DFT results

hybrid DFT (HSE06) gives V3OI7 (space group P3m1, no. 156) a calculated bandgap energy of 1.26 eV.

DFT (r2SCAN) predicts that Hf6Ru7Ga16 (space group Fm-3m, no. 225) has an imaginary dielectric function ε_2 (interband only) at 3 eV of 10 and an imaginary dielectric function ε_2 (interband only) at 5 eV of 12.

r²SCAN+U predicts that double perovskite Ca2CoReO6 has a pressure coefficient of the band gap dE_g/dP of -2.3 meV/GPa, a calculated band-gap deformation potential dE_g/d ln V of 0.35 eV, a calculated dE_g^dir/d ln V of 0.80 eV, a fractional change in magnetic moment per fractional change in volume of 0.24 and a bulk modulus under hydrostatic loading of 151 GPa.

r²SCAN+rVV10 gives C19H16ClNO (space group P-1, no. 2) an average electron effective mass of 2.40 m₀.

DFT (r2SCAN) gives ScCu8Ga3 (space group P3m1, no. 156) a product of resistivity and electron mean free path along the least favourable axis of 22.3 ×10⁻¹⁶ Ω m².

r²SCAN+U predicts that FeTiWO6 (space group P42nm, no. 102) has an electron density-of-states effective mass of 2.6 m₀, an effective density of states for electrons at T = 300 K of 1.1e+20 cm⁻³, an energy offset of the next same-spin conduction band of 0.05 eV, an effective hole mass of 22 m₀, a hole DOS effective mass of 26 m₀ and a VB effective density of states at 300 K of 3.3e+21 cm⁻³.

DFT (r2SCAN) gives Ba2Zn2ClF7 (space group P21/m, no. 11) a bulk modulus B_0 of 65 GPa.

DFT (r2SCAN) gives ruthenium-99 Mössbauer spectra of Nb3CrRu2 (space group Cmmm, no. 65) a site-averaged isomer shift δ_IS (rel. to Ru metal) of 0.07 mm/s.

hybrid DFT (HSE06) predicts that K2CuHgF6 (space group I4/m, no. 87) has a calculated lowest direct bandgap of 3.70 eV and a calculated band gap in the presence of spin-orbit coupling of 3.65 eV.

r²SCAN+rVV10 gives Pd5IrTe12 (space group C2/m) an average partial charge on palladium by Bader partitioning of -0.16 e, an average partial charge on iridium by Bader partitioning of -0.39 e and an average partial charge on tellurium by Bader partitioning of 0.10 e.

DFT (r2SCAN) gives Sr2MnRh3As4 (space group P-4m2, no. 115) an average partial charge on strontium by Bader partitioning of 1.40 e, an average partial charge on manganese by Bader partitioning of 0.77 e, an average partial charge on rhodium by Bader partitioning of -0.50 e and an average partial charge on arsenic by Bader partitioning of -0.51 e.

DFT (r2SCAN) predicts that ordered NbW1.5Mo1.5 (space group Immm, no. 71) has a 4d-projected electron count per Nb site in the occupied bands of 4.2, a barycentre of the filled part of the Nb 4d band referenced to the Fermi energy of -2.41 eV, a 5d-projected electron count per W site in the occupied bands of 4.9, a barycentre of the filled part of the W 5d band referenced to the Fermi energy of -2.65 eV, a 4d-projected electron count per Mo site in the occupied bands of 5.2 and a barycentre of the filled part of the Mo 4d band referenced to the Fermi energy of -2.62 eV.

r²SCAN+rVV10 gives PdBr2 (space group C2/c) an elastic modulus c11 of 30.7 GPa, an elastic modulus c12 of 6.4 GPa, an elastic modulus c13 of 10.5 GPa, an elastic modulus c22 of 22.9 GPa, an elastic modulus c23 of 11.9 GPa and an elastic modulus c33 of 43.7 GPa.

DFT (r2SCAN) predicts that ScZr5Al3 (space group P63/mcm, no. 193) has a fractional change in magnetic moment per fractional change in volume of 1.21 and a bulk modulus under hydrostatic loading of 101 GPa.

r²SCAN+U+rVV10 gives CsRbCo2Cl8 (space group P-1, no. 2) an average volume per atom of 30.5 Å³/atom.

r²SCAN + SOC predicts that BeAl2Se4 (space group I-4, no. 82) has a VB spin splitting of 0.00 meV and a spin-orbit-induced spin splitting in the conduction band of 0.00 meV.